First-principles data

crystal  symmetry  system  method  remark  result
Ca2P2Se6  P21/c  (011) surface, ending in CaSe over Se, from the bulk band edges  HSE06  -  ionization potential 6.10 eV
monoclinic Al2GaN3 (111)  Cm  terminated by Ga2AlN3 over Al3N3, from the bulk band edges  r2SCAN  -  ionization potential 6.12 eV
calciotantite (Ta4CaO11)  -  V_Ta⁰, 6g (0.64, 0, 0), tantalum-rich growth  r2SCAN  -  defect formation energy 15.45 eV
monoclinic HgCu2SiSe3S  Cm  Se_S, at the chemical potential limit most favorable to the defect  r²SCAN with HSE06 band edges  Its formation energy is below zero at every Fermi level, so either the crystal takes up this defect in bulk, or a competing phase that would limit it isn't listed  formation energy with Fermi level at valence band top (charge 0) -0.11 eV